DFT results

Calculations on interstitial H in amorphous In-Ta oxide (In:Ta = 5:1) with HSE06 (remark: a learned potential made the glass; not checked against measurements; leaves out levels buried in the valence band; some of its traps are shallow in r2SCAN, and may ionise in a larger cell) yield a spread (standard deviation) across sites of the occupied Kohn–Sham defect state for a hydroxyl next to two trapped electrons, charge state -1 of 0.24 eV.
With r2SCAN+rVV10, we obtain for a shorted PbZr$_{0.5}$Ti$_{0.5}$O$_3$-based FeCAP (P4mm phase, (001) orientation) with Pd(001) electrodes (16 cation planes thick, ending in (Zr,Ti)O2 below and PbO above, ordered alloy, fcc Pd strained to fit the film, single domain, polarized toward the top interface) (remark: not checked against measurements; sensitive to the k-mesh; sensitive to spin) an electric displacement field at the center of the film of 86.9 μC/cm².
Calculations on brittle cleavage parallel to the (11$\bar{2}$0) crystallographic plane of Al1 C1 Ti2 (P6$_3$/mmc, hexagonal) (MAX-phase structure, cut between atomic planes 1.53 Å apart, with Ti, Al and C outermost on both sides) with PBEsol on rescaled r2SCAN geometries (remark: not checked against measurements) yield a sum of the unrelaxed surface energies of the two cleavage faces (γ$_1$ + γ$_2$) of 5.74 J/m^2 and a critical stress σ$_c$ for rigid cleavage, estimated at the r²SCAN peak-stress opening of 36.4 GPa.
Calculations on the reaction Hf(HCOO)3* + F* → HfF(HCOO)3(g) at the added Hf atom (originally bonded to 6 F) on HfF$_4$(100) carrying one additional HfF$_4$ formula unit (1.52 nm² cell) with HSE06-D3(BJ)//r2SCAN+rVV10 (remark: not checked against measurements) yield an etch product desorption energy of 3.43 eV.
With HSE06 ΔSCF on r2SCAN geometries, we obtain for the titanium-silicon pair (Ti$_{Si}$–Si$_{C}$) in 4H-silicon carbide (4H polytype, charge 0, on the C site with 4 Si at 1.89 Å and the Si site with 4 C at 1.88 to 1.89 Å, atom: C with 3 Si at 1.85 to 1.87 Å and 1 Ti at 2.00 Å, 2.0 Å from the defect) (remark: such values missed their lab check) a C 1s core-level shift relative to the same site in the perfect crystal of -0.61 eV and a ΔE$_B$(C 1s) relative to the perfect-crystal C site average of -0.64 eV.
With HSE06, we obtain for W on Hf's site in HfO2 (Pca21) (net spin 0 μB at charge -4 and 1 μB at charge -5) (remark: one charge is never the lowest (negative U); an unsure charge correction; the host itself traps this carrier about as well) a (5-/4-) charge transition level above the VBM of 5.86 eV and a (5-/4-) charge transition level below the CBM of 0.23 eV.
Calculations on the fluorine-chlorine pair (F$_{O}$–Cl$_{O}$) in α-alumina (charge +1, spin 1/2, about C1 symmetry, nucleus: O with 4 Al at 1.87 to 1.99 Å, 3.9 Å from the atom with the most spin) with r2SCAN on HSE06 geometries (remark: this charge is never the stable one; in a test radical the isotropic part was over 25% off the all-electron value) yield an isotropic hyperfine parameter a for ¹⁷O of -35.8 MHz and a ¹⁷O dipolar hyperfine coupling T (A∥ = a$_{iso}$ + 2T) of -2.49 MHz.
Calculations on an ordered monolayer of the alkyne C8H6 (R-C≡CH → RCC* + ½ H2, R = phenyl) on bare Ta(110) (3.72 molecules per nm², 2 per cell) with optB88-vdW on rev-vdW-DF2 geometries (remark: not checked against measurements; noisy by about 0.05 eV) yield a work function of the unfunctionalized surface of 4.99 eV.